DFT results

| formula | space group | case | functional | result |
|---|---|---|---|---|
| Al5N2P2As | R3m, no. 160 | uniaxial [1-100] strain of -1% | DFT-PBEsol | lowest optical phonon at the zone centre (negative if imaginary) 49.29 cm⁻¹ |
| MoCu2Ni | P4/mmm | - | PBEsol+SOC | density of states within about 0.2 eV of the Fermi level 1.495 states/eV per atom |
| YScIn2N4 | I-4m2 | +1.5% biaxial strain in the (001) plane | SevenNet-l3i5 (machine-learned potential) | volume 13 Å³/atom |
| PbGeSi4 | P3m1, no. 156 | - | PET-OMAD-S (machine-learned potential) | shear modulus (Hill average) 29.19 GPa; Young's modulus (Hill average) 76.28 GPa; elastic constant C11 108.8 GPa; elastic constant C12 44.35 GPa; elastic constant C13 40.69 GPa; elastic constant C33 123.1 GPa |